Computed values

Co5Pd (P4/mmm), +3% biaxial strain in the (110) plane by PBEsol (remark: doubtful) -> strain energy 14.98 meV/atom
Fe₄V₃ (I4/mmm), -2% (001) biaxial strain by PET-OMat-S (machine-learned potential) -> strain energy 8.852 meV/atom, avg. in-plane stress (+ = tension) -5.721 GPa
IrRuO₄ (Cmmm), +3% strain applied along the [010] axis by r2SCAN (remark: doubtful) -> strain energy 11.93 meV/atom
HfZr6In (Amm2), +1.6% uniaxial strain along [001] by PET-OMat-S (machine-learned potential) -> strain energy 1.715 meV/atom, uniaxial stress (tension positive) 1.468 GPa
Lu2Br5 (P21/m), +3% uniaxial strain along [010] by rVV10 -> strain energy 4.116 meV/atom, uniaxial stress (tension positive) 1.474 GPa
Mg6Si2NF (Fm-3m), +1.6% biaxial strain in the (111) plane by PBEsol -> strain energy 3.571 meV/atom, avg. in-plane stress (+ = tension) 2.245 GPa
In₂SbAs (P4̄m2), -1% strain applied along the [110] axis by PBEsol -> strain energy 0.295 meV/atom, uniaxial stress (tension positive) -0.346 GPa
In₃Ir₄Fe (P4/mmm), +1.2% (001) biaxial strain by MACE-MPA-0 (machine-learned potential) -> strain energy 0.644 meV/atom, avg. in-plane stress (+ = tension) 0.462 GPa
Au₂Sr₂PAs (P6̄m2), +2.4% strain applied along the [112̄0] axis by WC -> strain energy 5.130 meV/atom, uniaxial stress (tension positive) 2.944 GPa
Bi₂TeI (R3̄m), -0.8% (0001) biaxial strain by LDA -> strain energy 0.698 meV/atom, avg. in-plane stress (+ = tension) -0.415 GPa
AgC4N3 (Ima2), +1.6% biaxial strain in the (010) plane by MACE-MPA-0+D3(BJ) (machine-learned potential) -> strain energy 2.443 meV/atom, avg. in-plane stress (+ = tension) 1.596 GPa
HfS3 (Cmcm), -1% biaxial strain in the (010) plane by PET-MAD-S 1.6+D3(BJ) (machine-learned potential) -> strain energy 1.851 meV/atom, avg. in-plane stress (+ = tension) -1.442 GPa
AgAu7CuSn2 (Cm), -1.5% uniaxial strain along [100] by PET-OMat-S (machine-learned potential) -> strain energy 0.456 meV/atom, uniaxial stress (tension positive) -0.484 GPa
ZnLiNaO₂ (P3m1), -3.6% [0001] uniaxial strain, lateral dimensions fixed by MACE-MPA-0 (machine-learned potential) -> strain energy 5.816 meV/atom, uniaxial stress (tension positive) -4.691 GPa
Mg₅SrP₄ (P3̄m1), +1.5% shear deformation between [112̄0] and [0001] by PET-OMat-S (machine-learned potential) -> strain energy 0.505 meV/atom, shear stress σs 0.504 GPa
Cd4SnSe5 (I4/mmm), +1.5% uniaxial strain along [110], other dimensions held by PET-OMat-S (machine-learned potential) -> strain energy 1.656 meV/atom, uniaxial stress (tension positive) 1.390 GPa
monoclinic CaGe₂O₅, +2.4% (100) biaxial strain by PET-OMat-S+D3(BJ) (machine-learned potential) -> strain energy 11.88 meV/atom, avg. in-plane stress (+ = tension) 6.607 GPa
MoPSb (Cmc2₁), -1.6% (100) biaxial strain by MACE-MPA-0 (machine-learned potential) -> strain energy 6.809 meV/atom, avg. in-plane stress (+ = tension) -4.040 GPa
Zn₄Be₃S₅Se₂ (R3m), +6.75% shear deformation between [11̄00] and [0001] by PET-MAD-S 1.6+D3(BJ) (machine-learned potential) -> strain energy 9.166 meV/atom, shear stress σs 2.401 GPa
CCl₃F₃Si (C2/m), +1.6% strain applied along the [100] axis by rVV10 -> strain energy 0.251 meV/atom, uniaxial stress (tension positive) 0.242 GPa
orthorhombic tridymite (SiO₂) (C222₁), -2% strain applied along the [100] axis by Tersoff (force field) -> strain energy 1.362 meV/atom, uniaxial stress (tension positive) -1.397 GPa
Hg₃MgS₄ (R3m), +2% strain applied along the [11̄00] axis by r2SCAN -> strain energy 1.428 meV/atom, uniaxial stress (tension positive) 0.937 GPa
C₆HF₅O (Cc), -3% [100] uniaxial strain, lateral dimensions fixed by LDA -> strain energy 1.353 meV/atom, uniaxial stress (tension positive) -1.497 GPa
Sn₂AuCu₅ (Amm2), -0.75% (001) biaxial strain by SevenNet-l3i5 (machine-learned potential) -> strain energy 0.341 meV/atom, avg. in-plane stress (+ = tension) -0.463 GPa